Simulation summary

[r²SCAN on r²SCAN+rVV10 geometries] vitreous MgAl2O4, one N2 molecule, at one cell's bottleneck, in a ring of 4 Al, 1 Mg and 5 O atoms, centred 1.09 Å from the nearest atom of the undisturbed glass, closest contact N to Mg 2.26 Å (remark: not checked against measurements; a learned potential made the glass; bonds of the glass change; a lower path may be missing): barrier to permeation (highest point of the easiest path through the glass, relative to the free gas) = 4.75 eV, barrier to diffusion (highest point of the easiest path through the glass, relative to the lowest site) = 2.57 eV
[rev-vdW-DF2] transition state for Cl penetration into the Rh(110) surface, Cl coverage 1.6 nm⁻², path between the lowest-energy surface site and the lowest-energy site at 2.15–4.3 Å depth: largest displacement of a host atom = 0.84 Å, strain energy of the host lattice = 3.57 eV